DFT results

Task: estimate the r²SCAN result for CuPd3F9 (space group Cc).
Answer: total magnetic moment per atom 0.0 μ_B/atom

Q: What does r²SCAN give for CoFe4Ti5 (space group No. 123)?
A: The total magnetic moment per atom is 0.1 μ_B/atom.

Q: What does r2SCAN+rVV10 give for Y6CoTe2 (space group Amm2)?
A: The total magnetic moment per atom is 0.0 μ_B/atom.

Task: estimate the r2SCAN+U result for NaUO(PO4) (space group C2/c).
Answer: total magnetic moment per atom 0.0 μ_B/atom

Task: estimate the r²SCAN result for Ti4Fe2O (space group Fd-3m).
Answer: total magnetic moment per atom 0.2 μ_B/atom

Q: What does r²SCAN give for Ba12Au6Zn (space group Im-3)?
A: The total magnetic moment per atom is 0.1 μ_B/atom.

Task: estimate the r²SCAN result for CdLiCs2F6 (space group No. 225).
Answer: total magnetic moment per atom 0.1 μ_B/atom

Q: What does r2SCAN+rVV10 give for Rb3Sr2NpTe6 (space group C2/m)?
A: The total magnetic moment per atom is 0.0 μ_B/atom.

Q: What does r²SCAN give for CeB2C (space group No. 166)?
A: The total magnetic moment per atom is 0.0 μ_B/atom.

Q: What does r²SCAN give for CrSc2Si2 (space group No. 12)?
A: The total magnetic moment per atom is 0.0 μ_B/atom.

Q: What does r²SCAN give for FeTiSi2 (space group No. 71)?
A: The total magnetic moment per atom is 0.0 μ_B/atom.

Task: estimate the r²SCAN result for Tc5CrTi4 (space group No. 123).
Answer: total magnetic moment per atom 0.0 μ_B/atom

Q: What does r2SCAN+U+rVV10 give for PuMnTl2Cl8 (space group No. 10)?
A: The total magnetic moment per atom is 0.0 μ_B/atom.

Task: estimate the r2SCAN+U result for Mn2LaCaO6 (space group No. 11).
Answer: total magnetic moment per atom 0.7 μ_B/atom

Task: estimate the r²SCAN result for In2Sr3Li (space group No. 164).
Answer: total magnetic moment per atom 0.0 μ_B/atom

Q: What does r²SCAN give for UEuBa2O6 (space group No. 14)?
A: The total magnetic moment per atom is 0.7 μ_B/atom.

Task: estimate the r²SCAN result for CrRh2Ir (space group P4/mmm).
Answer: total magnetic moment per atom 0.0 μ_B/atom

Task: estimate the r²SCAN result for RhCo2FeN (space group No. 123).
Answer: total magnetic moment per atom 1.5 μ_B/atom

Task: estimate the r²SCAN result for TiPd5Si (space group P4/mmm).
Answer: total magnetic moment per atom 0.0 μ_B/atom

Q: What does r2SCAN+U give for PuNa2Cs3Cl9 (space group No. 164)?
A: The total magnetic moment per atom is 0.3 μ_B/atom.

Task: estimate the r²SCAN result for Co4AgGa5 (space group P4/mmm).
Answer: total magnetic moment per atom 0.0 μ_B/atom

Task: estimate the r²SCAN result for GdBa2O3Br (space group No. 129).
Answer: total magnetic moment per atom 0.0 μ_B/atom

Q: What does r²SCAN give for V12PdSi3 (space group Pmmm)?
A: The total magnetic moment per atom is 0.0 μ_B/atom.

Q: What does r²SCAN give for V8Al (space group I4/mmm)?
A: The total magnetic moment per atom is 0.0 μ_B/atom.

Q: What does r²SCAN give for Y5CoZn4 (space group P4/mmm)?
A: The total magnetic moment per atom is 0.0 μ_B/atom.

Q: What does r²SCAN give for TiBiCaO5 (space group No. 14)?
A: The total magnetic moment per atom is 0.0 μ_B/atom.

Q: What does r²SCAN give for PtRhCoNb (space group No. 47)?
A: The total magnetic moment per atom is 0.0 μ_B/atom.

Task: estimate the r2SCAN+U+rVV10 result for V2Tl3KCl9 (space group No. 12).
Answer: total magnetic moment per atom 0.0 μ_B/atom

Q: What does r2SCAN+rVV10 give for CeNa5Se4 (space group No. 71)?
A: The total magnetic moment per atom is 0.0 μ_B/atom.

Q: What does r²SCAN give for Y2CoZn (space group Amm2)?
A: The total magnetic moment per atom is 0.0 μ_B/atom.

Q: What does r²SCAN give for Al11CrCa (space group No. 12)?
A: The total magnetic moment per atom is 0.0 μ_B/atom.

Task: estimate the r²SCAN result for PbCu2Te2O6Cl2 (space group No. 4).
Answer: total magnetic moment per atom 0.0 μ_B/atom